Calculated properties

compound  symmetry  theory  total magnetic moment per atom [Bohr magnetons per atom]
tetragonal PbAl2Pd2Ru  #123  r2SCAN  0.00